HSE06 hybrid DFT gives Ba₃O₁₁Sr₃Ta₂ [P1] a computed band gap of 4.58 eV.
r2SCAN+U gives BeMnO₄Si [Pc] a computed band gap of 4.21 eV.
HSE06 hybrid DFT predicts that AlAsMgSe [P3m1] has a computed band gap of 2.07 eV.
DD-r2SCANH with spin-orbit coupling gives LuO₆SbSr₂ [C2/m] a computed band gap of 6.85 eV.
As measured, BaGa2Se6Si (trigonal, R3) has a band gap of 2.88 eV. DFT (PBE) gives BaGa₂Se₆Si [P1] a computed band gap of 2.18 eV.
Experimentally, Au4S3Tl2 (phase not stated) has a band gap of 1.63 eV (direct). HSE06 hybrid DFT gives Au₄S₃Tl₂ [Pmmn] a computed band gap of 1.76 eV.
HSE06 hybrid DFT predicts that OTi₂Zn₄ [P-3m1] has a computed band gap of 0.00 eV.
HSEsol gives KSbSe2 [C2/c] a computed band gap of 1.72 eV.
r2SCAN meta-GGA gives Ir₃La₂RhSi₄ [Ibam] a computed band gap of 0.00 eV.
r2SCANh predicts that LuO(OH) [R-3m] has a computed band gap of 5.21 eV.
HSE06 hybrid DFT gives Mg2ZrBr6 [P-3m1] a computed band gap of 0.00 eV.
HSE06 hybrid DFT predicts that Lu₂MgS₄ [Fd-3m] has a computed band gap of 2.88 eV.
HSE06 hybrid DFT gives thallium calcium chloride [Cmcm] a computed band gap of 5.04 eV.
HSE06 hybrid DFT predicts that LiO₄ScZr [P2/c] has a computed band gap of 5.78 eV.
r2SCAN+rVV10 predicts that Bi₂CuRbSe₃Te [Cmcm] has a computed band gap of 0.05 eV.
HSE06 hybrid DFT predicts that Cl₄Cu₂Zn [I-4] has a computed band gap of 3.18 eV.